With HSE06+D3(BJ), we obtain for S on O's site near the interface of amorphous Al2O3 on monolayer MoS2 (3.6 Å into the amorphous Al2O3 from interface 1, at a site bonded to 3 Al) (remark: one site in one model; a metastable level; includes a wider rearrangement of the stack; not converged with the cell's size; this method missed its lab check) a transition level above valence band of monolayer MoS2 (+2/+1) of 1.10 eV, a transition level below conduction band of monolayer MoS2 (+2/+1) of 1.02 eV, a transition level above valence band of amorphous Al2O3 (+2/+1) of 1.80 eV and a transition level below conduction band of amorphous Al2O3 (+2/+1) of 3.64 eV.
With r2SCAN, we obtain for the (Mg_In + N_P) complex in InP (charge -1, C3v symmetry, local vibrational mode: the 3rd highest of 4, in a phonon gap) (remark: its lab check passed, but had no case like this) a harmonic wavenumber of 231 cm-1, a harmonic wavenumber (64-site cell, one k-point) of 224 cm-1, a harmonic wavenumber (¹⁵N in place of ¹⁴N at the defect's N) of 230 cm-1 and a harmonic wavenumber (²⁶Mg in place of ²⁴Mg at the defect's Mg) of 227 cm-1.
With binary-encounter-Bethe (BEB) theory on G0W0 levels//ωB97X-D3(BJ), we obtain for gaseous MnEt(CO)5 (name: pentacarbonyl(ethyl)manganese) (remark: not checked against measurements) a peak total electron-impact ionization cross section of 25.0 Å² and an electron energy at the peak of the ionization cross section of 90 eV.
With TASK, we obtain for H_i near the HfO2/SiO2/Si0.75Ge0.25(001) interface (Si0.75Ge0.25 strained to Si) (3.7 Å into the Si0.75Ge0.25 from interface 1, the upper (001) face of Si0.75Ge0.25 against SiO2, bonded to 2 Si at charge +1, bonded to 1 Si at charge -1) (remark: one site in one model; the same calculation in HSE06 missed its lab check) a transition level above valence band of Si0.75Ge0.25 (+1/0) of 0.33 eV and a transition level above valence band of Si0.75Ge0.25 (0/-1) of 0.58 eV.
With optB88-vdW//rev-vdW-DF2, we obtain for the loss of one H atom from adsorbed SiH(CH3)3 to the Mo(110) surface, leaving Si(CH3)3* and H*, at a N(CH3)2 precoverage of 4.5 per nm² (in-plane cell area 1.12 nm²) (remark: the same calculation in rev-vdW-DF2 missed its lab check on clean surfaces' barriers; the layer rearranges into a higher form than its reference, and a lower one may exist; the clean surface's value is doubtful) an energy of the transition state less that on the clean surface, both relative to the gas of 1.17 eV.
Calculations on a 2-atom Bi cluster on hydroxylated monoclinic HfO2(-111), with 2.3 terminal OH and 2.3 bridging OH per nm² (unreacted with the surface) with HSE06+D3(BJ)//r²SCAN+rVV10 (remark: the same calculation in r2SCAN+rVV10 missed its lab check) yield an energy of the heaped or upright form less the flat-lying form of 0.65 eV.
Calculations on O vacancy with 2 added H atoms near the amorphous ZrO2/amorphous Al2O3 interface (a-Al2O3 side of interface 1, d = 0.1 Å) with HSE06 (remark: one site in one model; includes a wider rearrangement of the stack; a lower structure may be missing; the passivant doesn't stay bonded at the defect; not checked against measurements) yield a binding energy (positive if bound) relative to 2 free H atoms (Fermi level at the VBM of amorphous ZrO2) of 10.82 eV and a binding energy (positive if bound) relative to 2 free H atoms (Fermi level at mid-gap of amorphous ZrO2) of 5.76 eV.
With HSE06 ΔSCF on r²SCAN geometries, we obtain for the metal atom (of those within 4 Å) whose 1s level changes most at interstitial H (charge +1) in amorphous In-Zn oxide (In:Zn = 1:5) (remark: not checked against measurements; a learned potential made the glass; some sites include a lasting rearrangement of the glass) a scatter (1σ) of the core-level Zn 2p binding-energy shift (over 25 sites where that is Zn) of 0.32 eV.
With HSE06 on r²SCAN geometries, we obtain for the recoil ejection of SiH2 from the surface of (100) silicon substrate, originally bare with buckled dimers in a p(2×2) pattern, that has taken up 8.5 × 10¹⁴ H atoms cm⁻² (whole SiH2 group kicked along the outward surface normal, 2 Si–Si bonds to the surface, group's Si atom 1.28 Å below the topmost atom, 1.18 nm² cell, 0 K) (remark: the same calculation in r2SCAN missed its lab check on differences between elements' cohesive energies) a frozen-atom removal energy (to take neutral SiH2 far away with every atom frozen) of 5.05 eV.
With LAK on r²SCAN geometries, we obtain for ZnTe:N (F-43m, N_N = 5.6×10²⁰ cm⁻³, 3.12% of Te sites) (periodically repeated neutral impurity, at the pure host's r2SCAN+rVV10 lattice constants, SOC not included) (remark: not checked against measurements) a number of free holes per dopant of 1.
Calculations on an O atom (in C3NiO3; bonded to C) of the adsorbed product of the step Ni(CO)4 → Ni(CO)3* + CO* on uncovered (110) face of tungsten (surface coverage 0.88 nm⁻²) with r²SCAN on r²SCAN+rVV10 geometries (remark: the product may have lower forms; a charge-transfer final state, so the main line may lie higher) yield a Bader charge of O (with the core hole, counting its charge) of -0.72 e and an adsorbate's gain of Bader electrons with the core hole (which overstates the charge transfer) of 0.91.
Calculations on vacancy-assisted Os migration in Ta2AlC (P63/mmc, hexagonal) (substitutional on the Al site, paired with V_Al) with optB86b-vdW on r²SCAN geometries (remark: the same calculation in r2SCAN missed its lab check; diffusion in real samples may be far faster) yield an activation energy of diffusion with equilibrium vacancies (against bulk Al) of 3.95 eV.
With rev-vdW-DF2, we obtain for SiH3 adsorbed on Ru/Si-terminated CsCl-type RuSi(110) precovered with 2.1 tmm per nm² (0.97 nm² cell, tmm: trimethylenemethane) (remark: this method missed its lab check on clean surfaces) a formation energy (against SiH4(g) and H2(g)) of -1.48 eV and a change in adsorption energy from the clean surface (positive if weaker) of -0.14 eV.
Calculations on vacancy-assisted Co migration in HfC (Fm-3m, cubic) (Hf-substitutional, in a pair with V_Hf, rich limits at Δμi = 0 or zero vacancy formation energy, whichever is reached first, without other compounds) with r2SCAN (remark: this method missed its lab check; a lower path may be missing; diffusion in real samples may be far faster) yield an activation energy of diffusion with equilibrium vacancies (Hf-rich) of 10.91 eV and an activation energy of diffusion with equilibrium vacancies (C-rich) of 9.47 eV.
With r2SCAN, we obtain for a Ga atom (bonded to 5 O; 3.62 Å from the defect) at interstitial H (charge +1; as a hydroxyl; nearest metals Ga at 2.5 Å, Ga at 2.5 Å, Ga at 2.6 Å, Ga at 2.8 Å and Ga at 2.8 Å) in amorphous Ga2O3 (remark: such values missed their lab check; a learned potential made the glass) a quadrupole coupling C_Q of ⁷¹Ga of 27.6 MHz and a field-gradient asymmetry η of 0.86.
Calculations on an Al atom (in C4H10AlO; bonded to O and C, and to 2 N and Ga of the surface) of reacted AlMe2(OiPr) (split into C4H10AlO (on Ga and N) and CH3 (on Ga)) on clean GaN(10-10) slab (surface coverage 1.01 nm⁻²) with r²SCAN on r²SCAN+rVV10 geometries (remark: other products may be lower) yield a Bader charge of Al (ground state) of 2.37 e, a Bader charge of Al (with the core hole, counting its charge) of 2.51 e and an adsorbate's gain of Bader electrons with the core hole (which overstates the charge transfer) of 0.45.
With HSE06, we obtain for the (Sc_Zr + Sc_Zr) complex in monoclinic ZrO2 (P21/c, monoclinic) (charge -1, spin 1/2, about C1 symmetry, nucleus: O with 2 Zr at 2.02 to 2.13 Å and 1 Sc at 2.06 Å, 2.79 Å from the atom with the most spin) (remark: this charge is never the stable one) an isotropic ¹⁷O hyperfine coupling a of -4.79 MHz, an axial ¹⁷O hyperfine coupling b (A∥ = a + 2b) of -4.31 MHz, a quadrupole coupling eQVzz/h of ¹⁷O of 0.55 MHz, a field-gradient asymmetry η of 0.22, a net spin on the atom (in its Voronoi cell) of 0.023 electrons and a net s spin on the atom (in its PAW sphere) of 0.001 electrons.
With rev-vdW-DF2, we obtain for the reaction Al(CH3CH(CH2)CH3)2(Me-amd)* → Al(CH3CH(CH2)CH3)(Me-amd)* + CH3CH(CH2)CH3* on Al-terminated Ni2Al3(10-11) (Me-amd: N,N'-dimethylacetamidinate) (remark: the barrier may be too low, as DFT didn't follow the whole path) a Al-C distance in the transition state (breaking bond) of 2.57 Å, a magnitude of the transition state's imaginary frequency (rigid slab) of 49 cm-1, a net Bader charge on the adsorbate in the transition state of -2.57 e and a zero-point correction to the forward barrier of -0.03 eV.
Calculations on the reaction AsH3(g) → AsH2* + H* (dissociative adsorption; AsH2 goes to the Ga atom and H to the Bi atom) at two bonded surface atoms (bare Ga and bare Bi) on clean (110) face of GaAs (A = 1.35 nm² per surface cell) with r²SCAN+rVV10 yield a length of the new As-Ga bond in the product of 2.43 Å and a length of the new H-Bi bond in the product of 1.85 Å.
With rev-vdW-DF2, we obtain for the band of the C-H stretch of CH2 bonded to C and N (mixed with the C-H stretch of CH3 bonded to N; the lower in wavenumber of 2 such; 4 modes per cell) at the reacting site after the step N-H* + Hf(NEtMe)4 → N-Hf(NEtMe)3* + HNEtMe on β-Si3N4(0001) with 6.0 NH2 and 6.0 NH per nm² (1.5 nm² cell) (remark: such values missed their lab check in r2SCAN+rVV10; the product may have lower forms) a harmonic wavenumber (intensity-weighted mean) of 2800 cm-1.
With r2SCAN, we obtain for Ge on Se's site in Zn4SeS3 (P-43m) (an ordered alloy) (remark: this charge state isn't settled) a Bader charge of the Ge atom (defect charge +4) of 0.83 e, a Bader charge of the Ge atom (defect charge +1) of -0.15 e, a Bader charge of the Ge atom (defect charge 0) of -0.34 e, a Bader charge of the Ge atom (defect charge -1) of -0.49 e and a Bader charge of the Ge atom (defect charge -2) of -0.57 e.
Calculations on the (Ca_Al + V_Al) complex in corundum (Al2O3) (defect charge -3, electron spin 1/2, point symmetry ~C1) with DD-PBE0 on HSE06 geometries yield a net spin on all the Al atoms of 0.00 electrons, a net spin on all the Ca atoms of 0.02 electrons and a net spin on all the O atoms of 0.99 electrons.
Calculations on the reaction CoCp(CO)2* → Co(CO)2* + (Cp)* on Co/Si-terminated CoSi(100) precovered with 5.1 CH3 per nm² (1.56 nm² cell) with harmonic transition-state theory on RPBE//rev-vdW-DF2 (remark: DFT didn't follow the whole path; may be too fast, as any rise to the separated fragments isn't counted; the reactant is unbound in this method, so this means little) yield a log10 of the forward rate constant in s⁻¹ (200 °C) of 1.5, a log10 of the forward rate constant in s⁻¹ (300 °C) of 3.6 and a log10 of the forward rate constant in s⁻¹ (400 °C) of 5.1.
Calculations on an O atom (neighbours Ga at 1.81 Å (which has 4 O), In at 2.11 Å (5 O), In at 2.16 Å (6 O)) in amorphous oxide with a metal composition of In:Ga:Zn = 3:2:1 (pristine, quenched model 3, 1 eV broadening, energies calibrated against the measured ZnO peak) with r²SCAN with half a core hole (remark: not checked against measurements; a learned potential made the glass) yield a peak cross-section of the O K-edge absorption (1st of 3 peaks) of 0.94 Mb, a peak cross-section of the O K-edge absorption (2nd of 3 peaks) of 1.09 Mb and a peak cross-section of the O K-edge absorption (3rd of 3 peaks) of 1.03 Mb.
Calculations on a Si atom (bonded to 2 H and 2 Cl) of intact adsorbed SiH2Cl2 on AlN(0001) with 0.75 F per top-layer Al atom (surface coverage 1.00 nm⁻²) with HSE06 ΔSCF on r²SCAN+rVV10 geometries (remark: its lab check passed, but had no case like this; the slab has an unscreened polarization field; the slab's own field lowers the top's lines by roughly 0.55 eV against the substrate's; at best metastable, as a reacted form is lower; a bond of the surface opens) yield a core-level Si 2p3/2 binding energy (from the vacuum level of the adsorbate-free surface, calibrated to one measured line) of 109.02 eV.
Calculations on Ru self-diffusion along the coincidence interface of Ru(0001) with bcc Ta(110) (6:5 surface cells in registry, relative rotation 19.5°, tantalum strained by 0.2% and -1.8%) with PBEsol (remark: the same calculation in r2SCAN missed its lab check; an idealized interface; metastable, as the host can rebuild around the defect) yield a formation energy of the Ru vacancy of 2.11 eV.
With transition-state theory on RPBE with r²SCAN+rVV10's prefactor, we obtain for isolated Ti(ads) at step B (triangular microfacet) of Ag(111) (remark: the same calculation in r2SCAN+rVV10 missed its lab check on barriers; the adatom is metastable, as it's lower once it enters or rearranges the surface) a rate per path of descending the step by a hop (25 °C) of 720 s⁻¹, a rate per path of descending the step by a hop (100 °C) of 57000 s⁻¹, a rate per path of descending the step by a hop (250 °C) of 8.2e+06 s⁻¹ and a rate per path of descending the step by a hop (400 °C) of 1.3e+08 s⁻¹.
Calculations on the gas-phase formation of SiH2ClN(CH3)2 and TiHCl3 from SiH3N(CH3)2 and TiCl4 via ligand exchange with transition-state theory with Eckart tunneling on CCSD(T)//ωB97X-D3(BJ) (remark: not checked against measurements; its basis overbinds saddles with such heavy atoms, so the barrier is probably too low) yield a log10 of the rate constant in cm³ molecule⁻¹ s⁻¹ (100 °C, high-pressure limit) of -23.1, a log10 of the rate constant in cm³ molecule⁻¹ s⁻¹ (200 °C, high-pressure limit) of -21.6, a log10 of the rate constant in cm³ molecule⁻¹ s⁻¹ (300 °C, high-pressure limit) of -20.6 and a log10 of the rate constant in cm³ molecule⁻¹ s⁻¹ (400 °C, high-pressure limit) of -19.9.
With r²SCAN+rVV10, we obtain for In adatom on freestanding h-BN monolayer with a B vacancy, biaxially stretched by 4% (relaxed adsorption geometry) a Bader charge of In of 1.58 e, a Hirshfeld moment of In of 0.00 μB, a net spin moment of 0.0 μB and a shortest In-N distance of 1.97 Å.
With rev-vdW-DF2, we obtain for the reaction Si3H8* → SiH3SiH2* + SiH3* on Si-terminated IrSi(011) (axes b < a < c) precovered with 8.9 Cl per nm² (in-plane cell area 1.57 nm²) (remark: this method missed its lab check on clean surfaces' barriers; only an estimate, as no saddle converged; it binds differently on the clean surface; the clean surface's value is doubtful) an energy of the transition state less that on the clean surface, both relative to the gas of 2.92 eV.
Calculations on a regular Si-Si bond with added 2 F (charge 0; 1.1 Å into the amorphous SiO2 from the interface; nearest its centre are Si at 1.2 Å, F at 1.4 Å and O at 1.5 Å) in a stack of SiO2 on (001) silicon with PBEsol on HSE06 geometries (remark: atoms' shifts narrowly missed their lab check; one small model of the interface; atoms move off their sites) yield an initial-state O 1s binding-energy shift caused by the defect (one atom 4.2 Å from the defect's centre) of -0.08 eV, an initial-state Si 2p binding-energy shift caused by the defect (one atom 4.2 Å from the defect's centre) of -0.11 eV, an initial-state O 1s binding-energy shift caused by the defect (one atom 4.7 Å from the defect's centre) of 0.04 eV, an initial-state O 1s binding-energy shift caused by the defect (one atom 4.9 Å from the defect's centre) of -0.09 eV, an initial-state Si 2p binding-energy shift caused by the defect (one atom 5.1 Å from the defect's centre) of 0.01 eV and an initial-state Si 2p binding-energy shift caused by the defect (one atom 5.2 Å from the defect's centre) of -0.09 eV.
With r²SCAN+rVV10, we obtain for the reaction Ge-Se + HBr → Ge-Br + H-Se of one molecule with one Ge-Se bond in amorphous GeSe2 (at the bond with the lowest transition state found) (remark: barely checked against measurements; a learned potential made the glass; probably about 0.2 eV too low, to judge by coupled cluster on molecules) an activation barrier (from the molecule's lowest state beside the bond) of 0.59 eV.